Simulation summary

AuCuSb<sub>2</sub> [P-3m1] / PET-OMat-S (machine-learned potential) / elastic stiffness constant C<sub>44</sub> 18.81 GPa / VRH Poisson's ratio 0.390 / speed of sound (longitudinal, polycrystalline) 3.278 km s⁻¹ / aggregate shear-wave velocity V<sub>S</sub> 1.393 km s⁻¹ / elastic Debye temperature θ<sub>D</sub> 167.2 K
In<sub>5</sub>PAsSb<sub>3</sub> [R3m] / MACE-MPA-0 (machine-learned potential) / elastic stiffness constant C<sub>44</sub> 15.74 GPa
WMoC [P3m1] / PET-MAD-S 1.6 (machine-learned potential) / elastic stiffness constant C<sub>44</sub> 114.3 GPa / VRH Poisson's ratio 0.310 / speed of sound (longitudinal, polycrystalline) 5.934 km s⁻¹ / aggregate shear-wave velocity V<sub>S</sub> 3.113 km s⁻¹ / elastic Debye temperature θ<sub>D</sub> 446.9 K
MgZn3Sn2Si2O12 [R3] / rigid-ion Morse (force field) / elastic stiffness constant C<sub>44</sub> 41.69 GPa / highest Γ-point phonon frequency of the simulation cell 835.2 cm-1 / ΔE<sub>mix</sub> vs. R3 Zn<sub>2</sub>SnSiO<sub>6</sub> and R3 Mg<sub>2</sub>SnSiO<sub>6</sub> -1.374 meV per atom / VRH Poisson's ratio 0.311 / speed of sound (longitudinal, polycrystalline) 6.550 km s⁻¹ / aggregate shear-wave velocity V<sub>S</sub> 3.433 km s⁻¹